Computed values

compound  case  functional  remark  thermochemical onset at 0 K [eV]
gas-phase dissociative attachment (e + CuCl(PH3) → PH3 + CuCl⁻)  -  r²SCAN-D4//ωB97X-D3(BJ)  not checked against measurements  0.48
gas-phase dissociative electron attachment e⁻ + TaCl4(NMe2) → TaCl4 + NMe2⁻  -  PBE0-D3(BJ)//ωB97X-D3(BJ)  not checked against measurements  2.76
the gas-phase dissociative electron attachment e⁻ + Al(O2CH)3 → Al(O2CH)2⁻ (rearranged) + O2CH  -  CCSD(T)//ωB97X-D3(BJ)  not checked against measurements  4.57
dissociative ionization of gas-phase MoF4Cl by electron impact to give MoF3Cl⁺ + F + 2e⁻  -  ωB97M-V//ωB97X-D3(BJ)  not checked against measurements  13.20
the gas-phase dissociative electron attachment e⁻ + RuCpMe(CO) → RuMe(CO)⁻ + Cp  -  B2GP-PLYP-D3(BJ)//ωB97X-D3(BJ)  not checked against measurements; a ground state's spin is unsure  2.80
electron-induced heterolytic cleavage of gas-phase LuS into the Lu cation and the S anion  -  CCSD(T)//ωB97X-D3(BJ)  not checked against measurements  8.22
gas-phase dissociative ionization e⁻ + NMe2Pr → (CH3)2NCH2CH2 + CH3⁺ + 2 e⁻  parent molecule: N,N-dimethylpropylamine  B2GP-PLYP-D3(BJ)//ωB97X-D3(BJ)  this method's mean absolute error is over its lab check's limit  13.44
gas-phase dissociative electron attachment e⁻ + NEtMe → NEt + CH3⁻  parent molecule: ethylmethylaminyl radical  CCSD(T)//ωB97X-D3(BJ)  not checked against measurements  3.04